First-principles data

Al(C2H5)2Cp adsorbed on Al/Cu-terminated θ-CuAl2(101) by detailed balance with unit sticking on optB88-vdW//rev-vdW-DF2 (remark: the same calculation in rev-vdW-DF2 missed its lab check on binding energies) => log₁₀ of the desorption rate coefficient in s⁻¹ at 200 °C 3.0, log₁₀ of the desorption rate coefficient in s⁻¹ at 300 °C 5.5, log₁₀ of the desorption rate coefficient in s⁻¹ at 400 °C 7.3